DFT results

Within WC, Zr4RuPd (space group P4/mmm, tetragonal) is found to have a formation energy from the elements of -0.47 eV atom⁻¹.
Within PBEsol, HfRuTe (space group F-43m) is found to have a formation energy from the elements of -0.62 eV atom⁻¹.
MgNi2Cu3 (space group P6/mmm, hexagonal) was studied in HSE06, where its formation energy from the elements equals 0.04 eV atom⁻¹.
Within HSE06, Al3B2NAs4 (space group R3m, rhombohedral) is found to have a formation energy from the elements of -0.24 eV atom⁻¹.